{"formula": "CaH2N4Sr3", "sg": "No. 1", "xc": "HSE06", "formation energy [eV per atom]": -0.48}
{"formula": "RbKAuBi", "sg": "P21/m", "xc": "PET-OMAD-S (machine-learned potential)", "formation energy [eV per atom]": -0.38}
{"formula": "zirconium cobalt antimonide (ZrCo2Sb2)", "sg": "No. 139", "xc": "SOGGA", "formation energy [eV per atom]": -0.17}
{"formula": "TiHfNbIr intermetallic", "sg": "No. 216", "xc": "PBEsol", "formation energy [eV per atom]": -0.47}
{"formula": "As3BIn4P2", "sg": "No. 160", "xc": "r²SCAN", "formation energy [eV per atom]": -0.12}
{"formula": "iridium indium aluminum boride (Ir4In4AlB)", "sg": "No. 12", "xc": "r2SCAN+D3(BJ)", "formation energy [eV per atom]": -0.40}
{"formula": "CsIn5Bi2 intermetallic", "sg": "No. 156", "xc": "PBEsol", "formation energy [eV per atom]": -0.02}
{"formula": "C7Hf3Si4", "sg": "No. 160", "xc": "r2SCAN+rVV10+SOC", "formation energy [eV per atom]": -0.19}
{"formula": "Ag2CdPbS2Se2", "sg": "No. 42", "xc": "HSE06", "formation energy [eV per atom]": -0.32}
{"formula": "NNiSiY", "sg": "No. 129", "xc": "BEEF-vdW", "remark": "doubtful: it includes the strain energy of another functional's geometry", "formation energy [eV per atom]": -1.09}
{"formula": "As7Ga8Sb", "sg": "No. 115", "xc": "PET-OMat-S+D3(BJ) (machine-learned potential)", "formation energy [eV per atom]": -0.25}
{"formula": "Co2Ge2Si", "sg": "No. 164", "xc": "r²SCAN", "formation energy [eV per atom]": -0.07}
{"formula": "MgSSe5Zn5", "sg": "No. 8", "xc": "N12", "formation energy [eV per atom]": -0.59}
{"formula": "Mn3FeAg2Al6 intermetallic", "sg": "No. 107", "xc": "PET-OMat-S (machine-learned potential)", "formation energy [eV per atom]": -0.23}
{"formula": "calcium lead telluride (CaPbTe2)", "sg": "No. 123", "xc": "r²SCAN", "formation energy [eV per atom]": -1.21}
{"formula": "potassium barium arsenide (KBaAs)", "sg": "No. 216", "xc": "r2SCAN-L", "formation energy [eV per atom]": -0.92}
{"formula": "magnesium cadmium telluride (MgCd4Te5)", "sg": "No. 82", "xc": "HSE06", "remark": "doubtful: it includes the strain energy of another functional's geometry", "formation energy [eV per atom]": -0.68}
{"formula": "magnesium indium selenide (MgIn2Se4)", "sg": "No. 111", "xc": "r²SCAN", "formation energy [eV per atom]": -0.92}
{"formula": "Pt4NbV3 intermetallic", "sg": "No. 139", "xc": "r2SCAN+D3(BJ)", "formation energy [eV per atom]": -0.63}
{"formula": "Rb2AuBi intermetallic", "sg": "No. 63", "xc": "rev-vdW-DF2", "remark": "doubtful: it includes the strain energy of another functional's geometry", "formation energy [eV per atom]": -0.43}
{"formula": "Bi2In2O3S3", "sg": "No. 1", "xc": "r2SCAN+D3(BJ)", "remark": "doubtful: it includes the strain energy of another functional's geometry", "formation energy [eV per atom]": -0.98}
{"formula": "Nb3CoIr2Al6", "sg": "Cmmm", "xc": "SCAN", "remark": "doubtful: it includes the strain energy of another functional's geometry", "formation energy [eV per atom]": -0.73}
{"formula": "Br4Cl2GeRb2", "sg": "No. 12", "xc": "PBEsol", "formation energy [eV per atom]": -1.32}
{"formula": "yttrium carbide (Y2C)", "sg": "No. 63", "xc": "r²SCAN", "formation energy [eV per atom]": -0.39}